DFT results

- scandium iridium antimonide (ScIrSb) (Pnma, No. 62): r2SCAN quadrupole coupling size (Ir) 202 MHz, highest NQR line (Ir) 101 MHz
- intermetallic BaSr₃Ir (Cmcm, No. 63): r2SCAN+rVV10 quadrupole coupling size (Ir) 205 MHz, highest NQR line (Ir) 117 MHz
- lanthanum gold silicide (LaAu₂Si) (Cmcm, No. 63): r2SCAN quadrupole coupling size (Au) 168 MHz, highest NQR line (Au) 87.5 MHz
- intermetallic La₄NiIr₂ (C2/m, No. 12): r2SCAN quadrupole coupling size (Ir) 521 MHz, highest NQR line (Ir) 261 MHz
- intermetallic Sc₈IrAu₂ (C2/m, No. 12): r2SCAN quadrupole coupling size (Au) 257 MHz, highest NQR line (Au) 134 MHz
- Sc2IrAuC (P4/mmm): r2SCAN quadrupole coupling size (Ir) 1254 MHz, highest NQR line (Ir) 627 MHz, field gradient Vzz (Au) -4.75 ×10²¹ V/m², field gradient's asymmetry (Au) 0.00, quadrupole coupling size (Au) 62.8 MHz, highest NQR line (Au) 31.4 MHz
- intermetallic ThIr₂Zn₂ (P4/mmm, No. 123): r2SCAN quadrupole coupling size (Ir) 544 MHz, highest NQR line (Ir) 272 MHz
- intermetallic LaAuAl (Pnma, No. 62): r2SCAN quadrupole coupling size (Au) 115 MHz, highest NQR line (Au) 62.2 MHz
- Nb3Ru2Au (P4/mmm): r2SCAN quadrupole coupling size (Au) 142 MHz, highest NQR line (Au) 70.8 MHz
- intermetallic ScHf₂Pt₃ (Pmmn, No. 59): r2SCAN quadrupole coupling size (Hf) 248 MHz, highest NQR line (Hf) 52.3 MHz
- Sc2NiIrAl4 (Amm2): r2SCAN quadrupole coupling size (Ir) 83.9 MHz, highest NQR line (Ir) 43.0 MHz
- intermetallic La₂IrAl₃ (R3̄m, No. 166): r2SCAN quadrupole coupling size (Ir) 106 MHz, highest NQR line (Ir) 52.8 MHz
- intermetallic CuAg₅Au₂ (Pbam, No. 55): r2SCAN quadrupole coupling size (Au) 74.2 MHz, highest NQR line (Au) 37.6 MHz
- intermetallic V₂Ru₃Ir₃ (P6̄m2, No. 187): r2SCAN quadrupole coupling size (Ir) 83.0 MHz, highest NQR line (Ir) 41.8 MHz
- intermetallic MgHf₂Pt₉ (P4/mmm, No. 123): r2SCAN quadrupole coupling size (Hf) 77.6 MHz, highest NQR line (Hf) 16.6 MHz
- intermetallic Ba₄CuAu (P2₁/c, No. 14): r2SCAN quadrupole coupling size (Au) 61.0 MHz, highest NQR line (Au) 31.5 MHz
- intermetallic K₂Au (I4/mcm, No. 140): r2SCAN quadrupole coupling size (Au) 0.873 MHz, highest NQR line (Au) 0.436 MHz
- gold iridium telluride (AuIrTe₄) (P2/m, No. 10): r2SCAN+rVV10 quadrupole coupling size (Ir) 153 MHz, highest NQR line (Ir) 77.8 MHz
- GaOsO4 (I41md): r2SCAN quadrupole coupling size (Os) 207 MHz, highest NQR line (Os) 114 MHz
- intermetallic Y₂RuAuAl₄ (Amm2, No. 38): r2SCAN quadrupole coupling size (Au) 263 MHz, highest NQR line (Au) 132 MHz
- copper gold selenide (CuAuSe₄) (P2/c, No. 13): r2SCAN quadrupole coupling size (Au) 294 MHz, highest NQR line (Au) 151 MHz
- KIr(PO₄)₂ (C2/m, No. 12): r2SCAN quadrupole coupling size (Ir) 643 MHz, highest NQR line (Ir) 335 MHz
- silver mercury gold iodide (Ag₂HgAuI₆) (P1, No. 1): r2SCAN+rVV10 quadrupole coupling size (Au) 182 MHz, highest NQR line (Au) 97.3 MHz
- cesium cerium gold telluride (CsCeAuTe₃) (Cmcm, No. 63): r2SCAN+rVV10 quadrupole coupling size (Au) 68.9 MHz, highest NQR line (Au) 34.6 MHz
- Ir2HfSi (Cmcm): r2SCAN quadrupole coupling size (Hf) 429 MHz, highest NQR line (Hf) 90.9 MHz, field gradient Vzz (Si) 0.83 ×10²¹ V/m²
- barium iridate (P6₃mc, No. 186): r2SCAN quadrupole coupling size (Ir) 517 MHz, highest NQR line (Ir) 258 MHz
- LaIrAl2 (Cmcm): r2SCAN quadrupole coupling size (Ir) 537 MHz, highest NQR line (Ir) 271 MHz
- lithium mercury tin iodide (LiHgSnI₃) (P2₁/m, No. 11): r2SCAN+rVV10 quadrupole coupling size (Hg) 14.5 MHz, highest NQR line (Hg) 7.78 MHz
- BaEu2NiO5 (Immm): r2SCAN+U quadrupole coupling size (Ni) 28.3 MHz, highest NQR line (Ni) 14.2 MHz
- intermetallic Nb₂VIr (Ama2, No. 40): r2SCAN quadrupole coupling size (Ir) 44.4 MHz, highest NQR line (Ir) 23.3 MHz
- intermetallic CaIr₃Sn₂ (P6/mmm, No. 191): r2SCAN quadrupole coupling size (Ir) 184 MHz, highest NQR line (Ir) 92.4 MHz
- intermetallic TaAuZn₂ (P4mm, No. 99): r2SCAN quadrupole coupling size (Au) 80.4 MHz, highest NQR line (Au) 40.2 MHz